[HSEsol] BaPdS2, (110) thin film, about 11 Å thick, with Sr for the outermost Ba: calculated bandgap = 1.54 eV
[DFT (PBEsol)] AgAlTe2, (010) film, about 9 Å thick ({110} on the underlying cubic axes), with Se for the outermost Te: ionization potential = 5.44 eV
[HISS+SOC] Ca2AuO2Br(11-20) in R-3m, 3.8 Å film: calculated lowest direct bandgap = 3.763 eV
[DFT (PBEsol)] Zr3RuZn2 in P4/mmm: density of states within about 0.4 eV of the Fermi energy = 0.545 states/eV per atom, modulus of rigidity (Hill average) = 50.29 GPa, E_VRH = 134.6 GPa, C11 = 193.0 GPa, C12 = 122.3 GPa, C13 = 114.2 GPa
[HSE12s] SnSe5 in C2/m, sheet, 1 layer: calculated lowest direct bandgap = 1.610 eV
[r2SCAN+rVV10] Ta2Ni5 in C2/c: density of states within about 0.4 eV of the Fermi energy = 0.800 states/eV per atom
[MS-PBEl] TiNi5(0 1 0) in Cmmm, 15.8 Å film: workfunction = 4.43 eV
[optB86b-vdW] Nb3Se4 in P63/m, Pd_Nb, 1 in 12: density of states within about 0.4 eV of the Fermi energy = 0.407 states/eV per atom
[DFT (PBEsol)] Ba3SiCl2 in Immm, (100) surface, 11.7 Å film: workfunction = 2.22 eV
[hybrid DFT (HSE06)] Hf3Co2Si3 in Cmcm: average volume per atom = 15.0 A^3/atom
[hybrid DFT (HSE06)] Ti3C2Si in P63/mmc, Cr_Ti (3-fold site), 1 in 24: density of states within about 0.4 eV of the Fermi energy = 0.273 states/eV per atom
[hybrid DFT (HSE06)] BaSn5Te6 in C2/m, V_Te^0 (site 2 of 2), 36-atom cell: calculated width of the largest electronic gap close to EF = 0.856 eV, calculated electronic gap between occupied and empty levels = 0.856 eV